First-principles data

Crystal & System & Functional & Remark & r(As-H) at charge 0 [angstrom] & Harmonic As–H stretching wavenumber in charge state 0 [cm⁻¹] & Anharmonic As-H stretch LVM frequency, charge state 0 [cm⁻¹] & Harmonic ω(As-D) at charge state 0 [cm⁻¹] & Anharmonic As-D stretch wavenumber at charge state 0 [cm⁻¹] \\
\hline
V_Ga-H complex near the interface of Al2O3 on As-terminated In0.5Ga0.5As(001) & 5.4 Å into the In0.5Ga0.5As from interface 1, the upper As-terminated (001) face of In0.5Ga0.5As against Al2O3 & r²SCAN & one site in one model; this method missed its lab check & 1.530 & 1970 & 1806 & 1403 & 1322 \\